With RPBE//rev-vdW-DF2, we obtain for the reaction Rh(Me-amd)(CO)2* → Rh(CO)2* + Me-amd* on Rh(111) precovered with 15.9 Zn per nm² (1.57 nm² cell, Me-amd: N,N'-dimethylacetamidinate) (remark: the saddle is mainly another motion than the bond's breaking; the reactant is unbound in this method, so this means little) an activation barrier from the adsorbed reactant of 0.19 eV.
With LDA, we obtain for polar orthorhombic (Pca21) HfO2 with Ho on 12.5% of the cation sites and compensating vacancies on 3.12% of the O sites (zero stress, single Hf28Ho4O62 SQS, single domain, axis 1 ∥ long axis, axis 3 ∥ P (fluorite reference)) (remark: not checked against measurements) a piezoelectric constant d33 of -1.8 pm/V, a piezoelectric constant d31 of 3.3 pm/V, a piezoelectric constant d32 of -3.2 pm/V, a piezoelectric constant d15 of 5.4 pm/V, a piezoelectric constant d24 of 10.6 pm/V and a piezoelectric constant d33,f of a clamped film (along c) of -1.84 pm/V.
Calculations on a Ga atom (bonded to 5 O at 1.86 to 2.07 Å) in non-crystalline In–Ga–Zn oxide with [In]:[Ga]:[Zn] = 2:1:2 (pristine, quenched model 5) with r2SCAN with semicore states (remark: such values missed their lab check; a learned potential made the glass) yield a quadrupole coupling C_Q of ⁷¹Ga of -10.3 MHz.
Calculations on the Nb(CH3)3Cl2 + HCOOH → Nb(HCOO)(CH3)3Cl + HCl protolysis transition state in the gas phase (singlet-state reaction) with ωB97X-D3(BJ) yield a Nb-Cl distance (breaking bond) of 2.91 Å, a Nb-Cl Mayer bond order (breaking bond) of 0.39, a H-O distance (breaking bond) of 1.36 Å, a H-O Mayer bond order (breaking bond) of 0.28, a Nb-O distance (forming bond) of 2.07 Å and a Nb-O Mayer bond order (forming bond) of 0.55.
With DD-r2SCAN, we obtain for Ti on Hf's site next to interstitial Li in monoclinic HfO2 (P21/c) (net spin 0 μB at charge +1 and 1 μB at charge 0) (remark: such values missed their lab check) an emission width at 0 K (electron capture at charge +1) of 0.57 eV.
Calculations on Co (P63/mmc, hexagonal) (tensile axis [0001], superimposed isotropic tension held at 2 GPa, remaining stresses relaxed, with the hydrostatically expanded crystal as the stress and strain reference) with PBEsol yield a transverse strain (perpendicular to the load and to [2-1-10], at 1% tensile strain) of -0.2 %, a transverse strain (perpendicular to the load and to [2-1-10], at 2.5% tensile strain) of -0.5 %, a transverse strain (perpendicular to the load and to [2-1-10], at 5% tensile strain) of -0.9 %, a transverse strain (perpendicular to the load and to [2-1-10], at 7.5% tensile strain) of -1.3 % and a transverse strain (perpendicular to the load and to [2-1-10], at 10% tensile strain) of -1.6 %.
Calculations on the reaction O-H* + AlCl3 → O-AlCl2* + HCl (first ligand exchange) on hydroxylated m-ZrO2(-111) slab carrying 2.3 terminal OH, 2.3 bridging OH and 2.3 H2O per square nanometre (cell area 1.33 nm²) with r2SCAN+rVV10 (remark: other bonds change too; charges from the smooth valence density) yield a Bader charge of the reacting H atom at the transition state of 0.49 e, a Bader charge of the reacting Al atom at the transition state of 2.47 e and a Bader charge of the reacting Cl atom at the transition state of -0.58 e.
With LAK on r2SCAN geometries, we obtain for an O atom (bonded to 1 In and 2 Zn; 2.63 Å from the defect) at interstitial H (charge +1; as a hydroxyl; nearest metals Ga at 2.2 Å, Zn at 2.4 Å, Zn at 2.6 Å, Ga at 2.9 Å and In at 2.9 Å) in amorphous In-Ga-Zn oxide (In:Ga:Zn = 2:1:3) (remark: such values missed their lab check; a learned potential made the glass) a quadrupole coupling C_Q of ¹⁷O of 4.39 MHz.